Calculated properties

According to EAM (force field), PtAuAg2 in R-3m (1 + 1 superlattice) has a B0 of 156 GPa.
At the LDA level, ordered Si0.5Ge0.5S2 in P-3m1 (1 + 1 superlattice) shows a B0 of 47 GPa.
According to PET-MAD-S 1.6 (machine-learned potential), Sc2GeS in R-3m has a B0 of 80 GPa.
At the GGA-PBEsol level, InCrFBrCl in Pmmm (1 + 1 superlattice) shows a B0 of 50 GPa.
According to HSE06, ordered Ba0.5Sr0.5O in P-6m2 (3 + 3 superlattice) has a B0 of 81 GPa.
At the PET-OMat-S (machine-learned potential) level, LaYRh2In4 in C2/m (2 + 2 superlattice) shows a B0 of 81 GPa.
According to SevenNet-l3i5 (machine-learned potential), LuBiO4 in C2/c has a B0 of 114 GPa.
According to PET-OMAD-S (machine-learned potential), Ba6S5 in C2/m has a B0 of 36 GPa.